crystal	space group	system	theory	remark	formation enthalpy [eV atom⁻¹]	lab value
Hf<sub>4</sub>CuAg<sub>3</sub>Ge<sub>8</sub>	I-42m	-	PBEsol	-	-0.39	-
TiSi<sub>3</sub>O<sub>8</sub>	P3m1	-	PBEsol	-	-2.89	-
CaPtAs	P-6m2	-	OFR2	doubtful: it includes the strain energy of another functional's geometry	-1.04	-
RbCdSbCl<sub>6</sub>	P312	-	optPBE-vdW	-	-1.41	-
CaPd<sub>4</sub>Bi<sub>2</sub>	P4<sub>2</sub>/mnm	-	r2SCAN	-	-0.45	-
MnAl<sub>3</sub>	P4<sub>2</sub>/mnm	-	r2SCAN	doubtful: it includes the strain energy of another functional's geometry	-0.14	MnAl3 (phase not stated): formation enthalpy = -15.3 kcal/mol (298 K)
Rb<sub>2</sub>Pt<sub>3</sub>S<sub>4</sub>	Fmmm	-	r2SCAN	-	-0.87	-
Au2Al	Cmc21	-	GAM	doubtful: it includes the strain energy of another functional's geometry	-0.04	Au2Al (γ): formation enthalpy = -104.7 kJ/mol
Pd<sub>2</sub>AuAgSn<sub>4</sub>	P-3m1	-	PBEsol	-	-0.34	-
Mg<sub>3</sub>ZnN	Pm-3m	-	PET-MAD-S 1.6 (machine-learned potential)	-	-0.42	-
V3Cr6Mo3Ge4	P1	-	MS0	doubtful: it includes the strain energy of another functional's geometry	-0.12	-
NbNi2Te2Se	P21/m	sheet, 1 layer	LDA	doubtful: it includes the strain energy of another functional's geometry	-0.39	-